{"compound": "calcium metavanadate", "space_group": "C2/m", "method": "r2SCAN+rVV10", "lattice thermal conductivity along the a axis at 300 K from the Boltzmann transport equation with r2SCAN [W m-1 K-1]": 1.82, "r2SCAN lattice thermal conductivity κ_L in the b direction at 300 K from the phonon Boltzmann equation [W m-1 K-1]": 5.95, "lattice thermal conductivity κ_L in the c direction at 300 K from the phonon BTE with the r2SCAN functional [W m-1 K-1]": 3.06, "MFP below which phonons contribute 50% of κ_lat at 300 K (r²SCAN, BTE) [nm]": 3.7, "Tr(κ_L)/3 of the isotopically pure material at 300 K (BTE, r2SCAN functional) [W m-1 K-1]": 3.60, "four-phonon scattering rate of heat-carrying phonons normalized to their total rate at 300 K (Boltzmann equation, r2SCAN functional) [%]": 21.3}
{"compound": "Mg5Cd6", "space_group": "Cmmm", "method": "r2SCAN, from the optical spectrum", "ω_p,intra [eV]": 6.55}
{"compound": "BiSb3S6", "space_group": "P21/m", "system": "(10-3) surface plane", "method": "r2SCAN+rVV10", "E_surf [J m-2]": 0.33}
{"compound": "half-Heusler MgLiAs", "method": "r2SCAN meta-GGA", "net spin moment [μ_B/atom]": 0.00}
{"compound": "GdSbTe3", "space_group": "R3m", "method": "Boltzmann equation in r2SCAN+rVV10", "proportion of κ_L due to wave-like phonon tunnelling at 300 K (Boltzmann equation, r2SCAN) [%]": 3.10, "mean relative phonon linewidth at 300 K (r2SCAN) [%]": 1.6}
{"compound": "Hf5C4N", "space_group": "Immm", "system": "gap: HSE06", "method": "r2SCAN, with independent particles", "thickness needed to block 193 nm light to OD 3 [nm]": 59, "193 nm refractive index (RI) of the film": 2.16, "film extinction coefficient at 193 nm": 1.78}
{"compound": "Ti2SiN", "space_group": "P63/mmc", "method": "r2SCAN meta-GGA", "bandwidth of hyperbolic dispersion [eV]": 0.00, "CIE 1976 a,b chroma": 3, "L* value": 77, "red–green coordinate a*": -3, "CIELAB b*": 1, "minimum plasma frequency over polarization directions [eV]": 2.64}
{"compound": "GaZn2Ag8", "space_group": "C2/m", "method": "Meep, on r2SCAN", "photomask dense-line image contrast [%]": 95.5, "two-pitch best-focus delta of the mask [nm]": 12.4}
{"compound": "Be2TeSe", "space_group": "I-42d", "method": "HSE06 hybrid DFT", "aa component of the lattice thermal conductivity tensor at 300 K (phonon Boltzmann equation, DFT-HSE06) [W m-1 K-1]": 46.09, "b-axis lattice thermal conductivity at 300 K (HSE06, phonon BTE) [W m-1 K-1]": 46.09, "HSE06 lattice thermal conductivity κ_lat in the c direction at 300 K from the phonon Boltzmann equation [W m-1 K-1]": 46.80, "phonon mean free path at 50% cumulative lattice thermal conductivity at 300 K (BTE, HSE06) [nm]": 179.0, "κ_L,avg (300 K, isotopically pure, BTE, HSE06) [W m-1 K-1]": 75.62, "proportion of heat-carrying phonon scattering due to 4-phonon interactions at 300 K (Peierls-Boltzmann equation, HSE06 hybrid functional) [%]": 6.0}
{"compound": "Ti2HfN4", "space_group": "Cmcm", "method": "r2SCAN+rVV10", "mass density [g/cm3]": 7.67, "E_compound − E_competing phases [meV atom⁻¹]": 19, "atomisation energy per atom [eV/atom]": 6.92, "N(E_F) [per eV per atom]": 0.06}
{"compound": "kiddcreekite WSnCu6S8", "method": "HSE06 with spin-orbit coupling where it matters, averaged at 300 K, over all directions", "average hole effective mass (HSE06) [m_e]": 1.13}
{"compound": "SnAl4Sb2Te", "space_group": "I-42m", "method": "AMSET without the carriers' screening of phonons (r2SCAN's bands fitted to HSE06's, with spin-orbit coupling)", "AMSET-calculated hole mobility μ_h at 300 K [cm²/(V s)]": 302, "AMSET-calculated p-type power factor maximized over carrier concentration at 300 K [μW/(cm K²)]": 17.8, "AMSET thermopower at 300 K for 10¹⁹ cm⁻³ hole doping [μV/K]": 264, "ZT_max (p-type, T = 300 K, κ_ph assumed)": 0.40, "AMSET-calculated p-type mobility at 300 K along the axis with the second-highest mobility [cm²/(V s)]": 299, "hole POP scattering rate at 300 K (undoped crystal) [per ps]": 10.6}
{"compound": "LaFeB", "space_group": "P4/nmm", "method": "revTPSS", "formation enthalpy [eV/atom]": -0.28}
{"compound": "trigonal lithium metaniobate", "expt.": "thermal conductivity 4.6 W/(m K)", "method": "Boltzmann equation in r2SCAN", "proportion of κ_L due to wave-like phonon tunnelling at 300 K (Boltzmann equation, r2SCAN) [%]": 10.31, "r2SCAN anisotropy ratio (max/min) of the lattice thermal conductivity κ_L at 300 K": 1.36, "smallest principal value of the lattice thermal conductivity tensor at 300 K calculated with the r²SCAN functional [W m-1 K-1]": 4.08, "mean relative phonon linewidth at 300 K (r2SCAN) [%]": 3.0, "orientation-averaged phonon thermal conductivity at 300 K from r²SCAN Boltzmann transport calculations [W m-1 K-1]": 4.56}
{"compound": "HgCuCa14O16", "space_group": "Pmmm", "method": "r2SCAN+U", "highest magnetic moment on any atom [μB]": 0.64, "saturation magnetization [T]": 0.00, "energy change from FM to the most stable non-FM ordering [meV per magnetic atom]": -10}
{"compound": "stannite Cu2CdGeSe4", "space_group": "I-42m", "expt.": "band gap 1.2 eV (α, stannite type)", "method": "r2SCAN meta-GGA", "computed E_g^dir [eV]": 0.16}